Simulation summary

We ran LDA on MgPb₂SnSe₄ [No. 12] and found that its computed band gap is 0.28 eV.
When Cd₂AgZn [No. 6] is calculated with BEEF-vdW, the computed band gap is 0.00 eV.
We ran GW (G0W0 from HSE06) on FePS [No. 14] and found that its computed band gap is 1.33 eV. As measured, it has a band gap of 0.25 eV (arsenopyrite type, ceramic, thermal gap, from data above 500 K, resistivity versus temperature).
We ran LDA on In₂GeO [No. 122] and found that its computed band gap is 0.00 eV.
When CuSn [No. 191] is calculated with r2SCAN+SOC, the computed band gap is 0.00 eV.
When Ti₆Ga₂N [No. 164] is calculated with PBEsol, the computed band gap is 0.00 eV.
When Ga2InSbTe6 [Cm] is calculated with HSE06+D3(BJ), the computed band gap is 0.38 eV.
When TiSnPtSe₆ [No. 8] is calculated with DD-RSH-CAM, the computed band gap is 1.00 eV.
We ran vdW-DF3-opt2 on LaMo₂Si₂C [No. 123] and found that its computed band gap is 0.00 eV.
When palmierite-type Ba₃Nb₂O₈ (-2.4% biaxial strain parallel to (0001), zero out-of-plane strain) is calculated with HISS, the computed band gap is 7.04 eV.
When AcF₂I [No. 164] (-2.4% [11̄00] uniaxial strain) is calculated with rVV10, the computed band gap is 4.04 eV.
When RbNbSe₃ [No. 36] (+2% biaxial strain parallel to (001), zero out-of-plane strain) is calculated with WC (remark: doubtful: the gap is so narrow that the bands may be crossed or inverted), the computed band gap is 0.05 eV.
When La2InGa [P4/mmm] is calculated with r2SCAN+D3(BJ), the computed band gap is 0.00 eV.
We ran DD-RSH-CAM+SOC on arsenopyrite-type RuSbTe and found that its computed band gap is 1.36 eV. Measurements on it find a band gap of 0.5 eV (thermal gap, from data above 500 K, resistivity vs temperature).
We ran HSE06 on Ta₂O₅ [No. 59] ((001)-plane biaxial strain: +1.5%) and found that its computed band gap is 3.56 eV. Measurements on unstrained Ta2O5 (phase not stated) find a band gap of 3.9 eV.
We ran OFR2 on SrCu₂O₂ [No. 141] ((001)-plane biaxial strain: +1%) and found that its computed band gap is 1.94 eV. Measurements on unstrained SrCu2O2 (I41/amd) find a band gap of 3.3 eV (298 K).
We ran HSE06+D3(BJ) on PTeS₂ [No. 1] and found that its computed band gap is 1.51 eV.
When Sn4TiS4Se6 [P3m1] (at 4 GPa) is calculated with HSE06+D3(BJ), the computed band gap is 0.51 eV.
When LaRhCo₂ [No. 166] is calculated with optB86b-vdW, the computed band gap is 0.00 eV.
We ran r²SCAN on TiTaPtAl5 [P4/mmm] and found that its computed band gap is 0.00 eV.
When HfZrV₂Ge₂ [No. 107] is calculated with mBEEF, the computed band gap is 0.00 eV.
When NaCl-type CrC ((110)-plane biaxial strain: -0.8%) is calculated with PBEsol, the computed band gap is 0.00 eV.
When TaPt₃Zn₂ [No. 123] (at the lattice parameters of VPt₃Zn₂) is calculated with HSE06, the computed band gap is 0.00 eV.
We ran HSE06 on Sr₂EuAl [No. 99] and found that its computed band gap is 0.00 eV.